Computed values

Compound	Space group	Case	experimental value	Theory	Remark	Result
MgCd2ZnS4	P-42m	fixed MgCd2ZnSe4 cell	-	PET-MAD-S 1.6 (machine-learned potential)	-	bulk modulus 32 GPa
Ge2N2O	Cmc21	-1.5% [100] uniaxial strain	Ge2N2O (phase not stated): refractive index = 1.8 (film, GeO2 layer nitrided by long ammonia anneal)	HSE06+BSE	-	refractive index at 589 nm with excitons 2.083
Cs4Li3AgTi2Te8	C2	-2% biaxial strain in the (001) plane	-	r2SCAN	-	lattice constant a 12.97 Å; lattice constant b 13.13 Å; lattice constant c 8.326 Å; density 4.519 g/cm³; mean distance to the nearest neighbour 2.932 Å; shortest distance from Te to its first shell of neighbours 2.617 Å
Cu2AgSb	P4/mmm	-	-	PBEsol	-	lowest optical phonon at the zone centre (negative if imaginary) 60.28 cm⁻¹
InAl4N2As3	I-4m2	-	-	optB86b-vdW	-	volume 17.9 Å³/atom
Sc3Au2Zn2Ge2	Cm	-	-	r2SCAN	-	density of states within about 0.2 eV of the Fermi level 0.528 states/eV per atom; shear modulus (Hill average) 46.48 GPa; Young's modulus (Hill average) 120.9 GPa; Poisson's ratio (Hill average) 0.301; longitudinal speed of sound in a polycrystal 4.444 km/s; transverse speed of sound in a polycrystal 2.372 km/s
MgY2Ag	Fm-3m	-	-	PET-OMat-S (machine-learned potential)	-	formation energy -0.18 eV/atom
MgCu2SiS4	I-42m	-	-	LDA	without LO-TO splitting	highest zone-center phonon frequency 516 cm-1
MgSiCo2	Fm-3m	-	-	HSEsol	-	density of states within about 0.2 eV of the Fermi level 0.165 states/eV per atom; mean Fermi velocity 5.341 10⁵ m/s
BaCaMnCoO5	I4/mmm	+2% strain along [001], no Poisson relaxation	-	MACE-MPA-0 (machine-learned potential)	-	energy relative to the unstrained cell 2.252 meV/atom; uniaxial stress, positive in tension 2.713 GPa
C8H7BrO2	P-1	+2% equibiaxial strain in (001)	-	r²SCAN+D3(BJ)	-	energy relative to the unstrained cell 0.400 meV/atom; mean in-plane stress, positive in tension 0.222 GPa
Al2GeO	I-42d	-	-	HSE06	doubtful: it includes the strain energy of another functional's geometry	formation energy -0.97 eV/atom
titanium monosulfide (TiS)	P-6m2	biaxially strained by +2.4% in the (11-20) plane, cell otherwise fixed	-	r2SCAN	-	calculated band gap 0.00 eV
BaLa5S8	I-4	-	-	WC	-	density of states within about 0.4 eV of the Fermi level 0.603 states/eV per atom
Ba5P2OSe	P4/mmm	-	-	MACE-MPA-0 (machine-learned potential)	-	bulk modulus 41 GPa
Pd4Cu3Sn2	C2/m	-1% equibiaxial strain in (100)	-	r2SCAN	-	volume 14.8 Å³/atom
W2RuCo	P4/mmm	-	-	PET-OMat-S (machine-learned potential)	-	elastic constant C44 152.0 GPa; Poisson's ratio (Hill average) 0.328
NbTi2SSe5	P3m1	+3% equibiaxial strain in (0001)	-	r²SCAN+rVV10	-	volume 22.5 Å³/atom
C12H12N2Te2	P-1	pressurized to 2 GPa	-	r²SCAN+D3(BJ)	-	lowest optical phonon at the zone centre (negative if imaginary) 52.15 cm⁻¹
C5H10N2O6	P21	pressurized to 2 GPa	-	rVV10	without LO-TO splitting	highest zone-center phonon frequency 3527 cm-1
VMnFe4	F-43m	-	-	BEEF-vdW	doubtful	density of states within about 0.2 eV of the Fermi level 0.836 states/eV per atom; spin polarisation near the Fermi level -17.62 %; largest spin moment on one atom 3.490 μB
In3AlAs4	R-3m	-	-	r2SCAN	doubtful	density of states within about 0.2 eV of the Fermi level 0.483 states/eV per atom
CrMnAs2	Pmn21	+1% equibiaxial strain in (100)	-	HSEsol	doubtful: it relaxed to a cell whose proportions differ from the given one's by over 8%	volume 17.3 Å³/atom
YAu4Ag2	I4/mmm	+1% biaxial strain in the (001) plane	-	r2SCAN	-	strain normal to the (001) plane -0.955 %
CoCu	Pm-3m	pressurized to 10 GPa	-	WC	-	net magnetic moment 0.72 μB/atom
SrIn6Zn4	P-6m2	-	-	HSE06	-	volume 23.6 Å³/atom
In5AlP5Sb	Pmm2	-	-	HSE06	doubtful: it includes the strain energy of another functional's geometry	formation energy -0.33 eV/atom
Ta5AlC2	P-6m2	-	-	PET-OMAD-S (machine-learned potential)	-	volume 14.5 Å³/atom
Cs3CrO8	I-42m	-	-	AM05	-	volume 18.4 Å³/atom
YWN3	R3c	-	-	r2SCAN	-	lattice constant a 5.551 Å; lattice constant c 13.78 Å; density 8.527 g/cm³; mean distance to the nearest neighbour 1.977 Å
Co2Al3	P-3m1	+2% equibiaxial strain in (11-20)	-	rSCAN	-	density of states within about 0.2 eV of the Fermi level 0.787 states/eV per atom
NaAg2PS4	I-42m	-	-	r²SCAN+D3(BJ)	-	calculated smallest direct gap 2.583 eV